Computed values

cubic Pu₄Se₃S (Pm3̄m) / r2SCAN meta-GGA / ΔH_mix relative to PuSe (Fm3̄m) and PuS (Fm3̄m): 3.430 meV per atom / ν (Hill average): 0.232 / v_L (polycrystal): 3.405 km/s / v_t (polycrystal): 2.011 km/s / Debye temperature from elastic wave velocities: 225.7 K
orthorhombic IrLaCa₂ (Pnma) / HSE06 hybrid DFT (remark: doubtful: it includes the strain energy of another functional's geometry) / E_f: -0.4 eV atom⁻¹
trigonal Co₈WNbTa₂ (P3m1), neutral tungsten-on-tantalum antisite defect (next to 12 Co, 3 Ta and 1 W), 36-site supercell / r2SCAN meta-GGA / mean outward displacement of first-shell atoms from the defect site: -0.017 Å / largest displacement of a host atom: 0.063 Å
tetragonal AlZn₃Zr₄ (P4/mmm), neutral interstitial boron, 32-site supercell / BLYP / N(E) within ~0.4 eV of E_F: 0.684 states/eV per atom
trigonal Ni₂SeS₃ (P3̄m1) / DFT-LDA / N(E) within ~0.4 eV of E_F: 0.453 states/eV per atom
orthorhombic CrF₅ (Pbcm), substitutional manganese impurity at the chromium site, substituted fraction x = 1/4 / optB88-vdW (remark: doubtful) / computed widest band gap in the vicinity of the Fermi level: 0.892 eV
tetragonal AlCuTe₂ (I4̄2d), substitutional zinc impurity at the copper site, substituted fraction x = 1/8 / HSE06 hybrid DFT (remark: doubtful: it includes the strain energy of another functional's geometry) / energy of substitution: 1.4 eV
TiNbGaC (P-6m2), Si substituting for C, 12.5% Si / r2SCAN meta-GGA / N(E) within ~0.4 eV of E_F: 0.346 states/eV per atom
ST12 Ge, cobalt on a lattice site (site 1 of 2), substituted fraction x = 1/48 / DFT-LDA (remark: doubtful: it includes the strain energy of another functional's geometry) / energy of substitution: 1.8 eV
Y10FeNiTe8 (P4/m) / DFT-LDA / N(E) within ~0.4 eV of E_F: 0.685 states/eV per atom
orthorhombic GaSeF (Pnnm) / OFR2 (remark: doubtful: it includes the strain energy of another functional's geometry) / E_f: -1.4 eV atom⁻¹
rhombohedral Al₂Ga₄InP₇ (R3m), neutral missing phosphorus atom (site 1 of 7), 42-site supercell / DFT-LDA (remark: doubtful) / net spin magnetization integrated over the cell: 0.249 μB / maximum site-projected spin moment: 0.052 μB